HSE predicts that interstitial O2 in a-In2O3 (site next to a void, relaxing at q = 0 to triplet O2 with one O–In bond of 2.62 Å and no metal bond on the other O) (remark: a learned potential made the glass; not checked against measurements, and a related check on crystals missed; one site in one model) has a correlation energy U including structural relaxation of -0.53 eV. HISS gives carbon at an interstitial site in beta-gallium oxide (spin magnetic moments of 1 and 0 μB in charge states -1 and -2, respectively) (remark: this method missed its lab check) an ε(-/2-) − E_v of 4.41 eV and an E_c − ε(-/2-) of 0.98 eV. rev-vdW-DF2 gives substitutional Hf on the W site with an adjacent H adatom in freestanding single-layer 2H-WSe2 (remark: the same atoms are lower as another defect; not checked against measurements) a formation energy when neutral (from hcp Hf, H2 gas and bcc W) of -0.27 eV. r²SCAN predicts that an O atom (bonded to 3 In; 3.28 Å from the defect) at an O vacancy holding one H (charge +1; as H on metal; the missing O was bonded to 3 In; nearest metals In at 2.2 Å, In at 2.2 Å, In at 3.0 Å, Zn at 3.2 Å and In at 3.7 Å) in amorphous InGaZnO4 with a low mass density of 4.75 g cm⁻³ (remark: not checked against measurements; a learned potential made the glass; without the cell's charged background, about 0.2 eV higher per unit of positive charge; with the core hole its sign may differ) has an O 1s binding energy shift in the initial-state approximation, relative to the O mean in the pristine film of 0.11 eV and an initial-state ΔBE(O 1s) vs. the same atom without the defect of 0.18 eV. LAK on r2SCAN geometries gives an O atom (bonded to 2 Ga and 1 Zn; 3.07 Å from the defect) at interstitial H (charge -1; as a hydroxyl; nearest metals Zn at 2.6 Å, Zn at 2.6 Å, Zn at 2.6 Å, Zn at 2.7 Å and Zn at 2.7 Å) in a-Ga-Zn-O (cation ratio Ga:Zn = 2:1) (remark: such values missed their lab check; a learned potential made the glass; metals trap two of the electrons, and in HSE06 such forms are almost never as stable as charge +1; includes a lasting rearrangement of the glass) a C_Q(¹⁷O) of 4.99 MHz. r2SCAN+rVV10//rev-vdW-DF2 predicts that the dissociation of adsorbed BF2 into adsorbed BF and F on Ir(211) (remark: not checked against measurements) has a ΔE_r (each adsorbed species calculated separately) of -0.15 eV. r2SCAN ΔSCF gives hydrogen at an interstitial site paired with hydrogen at an interstitial site in rutile (titanium dioxide) (charge +2, atom: O with 1 H at 0.98 Å and 3 Ti at 2.09 to 2.18 Å, 1.0 Å from the defect) (remark: such values missed their lab check) a binding-energy shift of the O 1s photoemission peak from its position in the defect-free material of 1.74 eV, an initial-state contribution to the O 1s core-level shift relative to the perfect crystal of 0.82 eV and a screening contribution to the O 1s binding-energy shift with respect to the pristine crystal of 0.92 eV. DD-RSH-CAM (Thomas-Fermi range) gives amorphous In_5Ga_1Zn_6O_x (remark: a learned potential made the glass; this method's gaps are too wide, to judge by measurements; larger cells give narrower gaps) a theoretical energy gap including band-tail states of 3.73 eV. LAK + Landauer transport predicts that the Σ5 (001) twist grain boundary in CsCl-type NiAl (remark: the same calculation in r2SCAN missed its lab check on pure metals' clean boundaries) has a Sharvin-corrected specific resistance of 1.22 fΩ m², a 1 − T̄ (T̄ = mean electron transmission probability) of 54.5 % and an area-normalised Landauer conductance, G/A of 0.4462 ×10¹⁵ S/m². r2SCAN ΔSCF on HSE06 geometries gives an O atom (bonded to 2 Si at 1.61 to 1.62 Å with an angle of 136°; 2.1 Å from the defect's centre; 0.3 Å into the Si from the interface) at a regular Si-Si bond with added Cl (charge +1; 1.5 Å into the Si from the interface) in a stack of atomistic model 2 of SiO2 on the (001) surface of silicon (remark: atoms' shifts narrowly missed their lab check; one small model of the interface; the named bond stays whole, and another breaks; includes this model's interface dipole) an O 1s core-level shift with respect to the mean binding energy in the interior of a-SiO2 without the defect of -0.24 eV. PBE0-D4//rev-vdW-DF2 predicts that the Zr(BH4)4 crystal (molecular crystal, space group P-43m, Z = 1 in the primitive cell) (remark: the same calculation in rev-vdW-DF2 missed its lab check on differences between like compounds; the crystal has an imaginary mode) has a sublimation energy at 0 K without ZPE of 49.7 kJ/mol, a ΔH_subl at T = 298 K of 45.5 kJ/mol and a ΔE_disp (D4 part of the static sublimation energy) of 58.7 kJ/mol. r2SCAN on r2SCAN+rVV10 geometries gives a C atom (bonded to 3 H and C; one of 3 alike) of intact adsorbed AlEt3 on (101) face of alpha-cristobalite SiO2 with 2.4 O-bound trimethylsilyl groups and 2.4 OH groups per square nanometre (adsorbed at a surface density of 0.61 × 10¹⁴ per cm²) (remark: one of several forms of this termination) a ground-state q_Bader(C) of -0.01 e, a QTAIM charge of C in the presence of the core hole, including the hole's charge of -1.06 e, a gain in QTAIM electron population of the adsorbate due to the core hole (exaggerates the charge transfer) of 0.09 and an initial-state ΔBE(C 1s) range across like atoms (max − min) of 0.41 eV. ωB97X-D3(BJ) predicts that gaseous SiH2Et2⁺ (doublet, cation of: diethylsilane) has a θ_H-Si-H of 115 degrees. r2SCAN+rVV10//rev-vdW-DF2 predicts that the reaction NiH(tmeda)Cl* + H* → Ni(tmeda)Cl* + H2* on Ni(111) (tmeda: tetramethylethylenediamine) (remark: this method puts whole depositions too far uphill) has a ΔE_r (each adsorbed species calculated separately) of 0.85 eV. optB88-vdW//rev-vdW-DF2 predicts that the dissociation of adsorbed CH3NC(CH3)NCH into adsorbed CH3NC(CH3)NC and H on Cu(111) (remark: the same calculation in rev-vdW-DF2 missed its lab check) has an activation barrier relative to the adsorbed reactant of 0.99 eV. ωB97X-D3(BJ) gives gaseous SnH2(OMe)⁻ (singlet, anion of: dihydrido(methoxo)tin) a zero-point energy correction of 1.420 eV, an ω_min (harmonic) of 139 1/cm and a maximum harmonic wavenumber ν̃_max of 2961 1/cm. HISS gives a near-interface Si dangling bond backed by three O, SiO2 on Si0.75Ge0.25(001) strained to Si (3.6 Å into the amorphous SiO2 from interface 2, total charge 0, reaction: Si-F + H2O → Si-OH + HF) (remark: one path at one site in one model; the products have a lower arrangement; not checked against measurements) an E_final − [E(isolated neutral passivated site) + E(H2O, gas)] of 0.58 eV. RPBE//rev-vdW-DF2 predicts that the reaction Ru(C6H6)(chd)(g) → Ru(s) + 17/2 C(s) + 7/2 CH4(g) (chd: 1,3-cyclohexadiene) (remark: this method missed its lab check, putting depositions too far uphill) has a reaction energy (electronic) of -4.44 eV, a Gibbs free energy change at 200 °C for gaseous reactants and products each at 1 bar of -6.05 eV, a Gibbs free energy change at 300 °C for gaseous reactants and products each at 1 bar of -6.35 eV and a Gibbs free energy change at 400 °C for gaseous reactants and products each at 1 bar of -6.63 eV. HISS predicts that vacant O site near the boundary between non-crystalline HfO2 and non-crystalline InGa3Zn2O8 (2.5 Å into the amorphous InGa3Zn2O8 from interface 1, total charge 0, reaction: the O vacancy + H2 → 2 H on its cations) (remark: one path at one site in one model; not checked against measurements) has a forward reaction barrier of 1.40 eV, a back-reaction barrier, E_b,rev of 1.54 eV and a ΔE_rxn of -0.15 eV. HISS predicts that a C vacancy near the interface of SiO2 on 4H-SiC(11-20) (2.2 Å past interface 2 into 4H-SiC, position bonded to 4 silicon atoms) (remark: one site in one model; one charge is only metastable; the defect moves or rebonds away from this site; the same calculation in HSE06 missed its lab check) has an E_t − E_v (0/-2), 4H-SiC of 3.75 eV. r2SCAN+rVV10 predicts that clean RuAl(110) with adsorbed F2 (coverage 1.00 per nm², reacted: split into 2 × F (on Al and Ru), 1 F-F bond opened) (remark: this method missed its lab check) has an E_ads for reactive adsorption from the gas phase (negative if exothermic) of -7.61 eV. rev-vdW-DF2 predicts that the reaction CCCHCC* → CHCC* + C2* on Sc/Si-terminated ScSi(010) (axes c < a < b) (remark: not checked against measurements; the program warned about an electronic state) has a ΔE_r (each adsorbed species calculated separately) of -0.17 eV. rev-vdW-DF2 gives CH3N(CH2)CH2CH2N(CH3)CH3* → CH3N(CH2)CH2CHN(CH3)CH3* + H* on Co/Si-terminated CoSi(100) (remark: this method missed its lab check) an activation barrier relative to the adsorbed reactant of 1.06 eV. r2SCAN+rVV10 predicts that anatase-structured TiO2–GeO2 ordered as a (001) superlattice (fully relaxed P-4m2 cell, repeat of 3 + 1 cation layers) (remark: not checked against measurements) has an O weight at the valence band maximum (VBM) of 0.96 and a titanium character of the conduction-band-edge states of 0.98. RPBE//r2SCAN+rVV10 gives the reaction Si (adatom) + Sb (top layer) → Si (top layer) + Sb (adatom) (incorporation of an adatom) on clean antimony-terminated silicon (001) surface, 2×1 (in-plane supercell area 2.36 nm²) (remark: not checked against measurements; includes a rearrangement of the surface; its electronic state is in doubt) an incorporation energy E_inc, negative for favourable incorporation of -0.46 eV. GGA-PBEsol gives cleavage through a sheet of Ag on Co sites in the (0001) plane of Co [P63/mmc] (4.78 Ag per nm² or 1 per 4 primitive cells of the plane, neutral cell, cut between atomic planes 1.98 Å apart) a rigid decohesion energy at an opening of 0.25 Å of 0.387 J m-2, a rigid decohesion energy at an opening of 0.45 Å of 0.980 J m-2, a rigid decohesion energy at an opening of 0.54 Å of 1.268 J m-2, a rigid decohesion energy at an opening of 0.65 Å of 1.621 J m-2, a rigid decohesion energy at an opening of 0.9 Å of 2.353 J m-2 and a rigid decohesion energy at an opening of 1.4 Å of 3.412 J m-2. r²SCAN predicts that Si-doped orthorhombic Pbcn HfO2 with 3.12% of cation sites doped (fully relaxed, single Hf31SiO64 SQS) (remark: not checked against measurements) has a shortest axis of the pseudocubic unit cell of 4.886 Å, an intermediate pseudo-cubic cell parameter of 5.193 Å and a length of the longest pseudocubic cell edge of 5.710 Å. r2SCAN ΔSCF on r2SCAN+rVV10 geometries gives a surface N atom (bonded to H and Si, and to Hf of the adsorbate; level with the adsorbate-free surface's top heavy atom) beside the adsorbed product of the step N-H* + N-Hf(NH2)3* → (N)2Hf(NH2)2* + NH3 (earlier: HfCl4 binds at N-H and loses Cl as HCl, then NH3 replaces the grafted group's Cl with NH2, releasing HCl (three times)) on β-Si3N4(0001) with 6.0 NH2 and 6.0 NH per nm² (coverage 0.67 per nm²) (remark: its lab check passed, but had no case like this; the product may have lower forms) a BE(N 1s) relative to E_vac of the surface prior to adsorption (single-line experimental calibration) of 400.66 eV, a nitrogen 1s core-electron binding energy shift (ΔCEBE) from the same level in the substrate of 0.24 eV, a N 1s core-level shift excluding final-state screening, relative to the same line of the substrate of 0.03 eV and a final-state term of ΔE_B(N 1s) relative to the substrate peak of 0.21 eV. ωB97M-V/C-PCM//B3LYP-D4 predicts that B–O cleavage of [B(OH)F2-OSiH3]⁻(aq) by OH⁻(aq) (borosilicate glass cluster model) (3 more waters included explicitly, 1 mol dm⁻³ etchant, proceeds dissociatively) (remark: this method missed its lab check; continuum solvation is poor at so high a charge) has a ΔG‡(25 °C, largest rise from reactants or any earlier minimum) of 94.7 kJ/mol and a base-10 logarithm of the per-bond Eyring rate in s⁻¹ at 25 °C and an etchant concentration of 1 mol L⁻¹ of -3.8. ωB97M-V//ωB97X-D3(BJ) predicts that gaseous W(NO)⁺ (cation of: nitrosyltungsten) (remark: a ground state's spin is unsure) has a ground-state multiplicity of 5. r2SCAN+rVV10 predicts that wurtzite GaN alloyed with Sc at 33.3% of the cation sites (zero pressure, single Ga32Sc16N48 SQS realization, uniform (no nucleation or domain walls) switching through the layered hexagonal structure) (remark: this method missed its lab check; real films switch at far lower fields) has a homogeneous-switching coercive field from the path's steepest slope, forward of 19.5 MV/cm and an intrinsic switching field from the maximum slope of the energy path, backward of 19.4 MV/cm. PBEsol on rescaled r2SCAN geometries predicts that a free-standing (110) slab, 0.57 nm thick, of tetragonal CuAl2 (copper dialuminide) [I4/mcm] (atomic layers: 5, termination: Al on both faces, as-cut spacing to next Al layer: 1.35 Å, adsorbate: ordered H on top face, coverage: 4.9 atoms/nm², temperature: 300 K, transport direction: [001]) (remark: not checked against measurements) has a ballistic electrical conductance per unit width with a rigid -0.2 eV shift of the Fermi level of 3.46 G₀/nm, a ballistic electrical conductance per unit width with a rigid -0.1 eV shift of the Fermi level of 4.68 G₀/nm, a ballistic electrical conductance per unit width with a rigid +0.1 eV shift of the Fermi level of 5.10 G₀/nm and a ballistic electrical conductance per unit width with a rigid +0.2 eV shift of the Fermi level of 4.46 G₀/nm.